1. (10-14) surface of MgCl2, reaction Mg* + 2 Cl* + HCOOH(g) → Mg vacancy + MgCl(HCOO)(g) + HCl(g) at a top Mg atom (originally bonded to 5 Cl), periodic surface cell, 1.56 nm² in area: RPBE//r2SCAN+rVV10 (remark: r2SCAN+rVV10 missed its lab check on which materials etch) energy change of the overall reaction per etched atom 1.85 eV
2. H on O's site in a stack of monoclinic ZrO2(010) between TiN(001) electrodes with 5.5 more O per nm², 2.0 Å from the electrode's outer plane at interface 1, at a site bonded to 1 Ti + 2 Zr, 9.2×10¹³ per cm²: LAK (remark: one site in one model; the defect moves or rebonds away from this site; includes another atom's leaving its site; includes a wider rearrangement of the stack; not checked against measurements) defect formation energy at the electrode Fermi level, referenced to H2 and O2 molecules 1.91 eV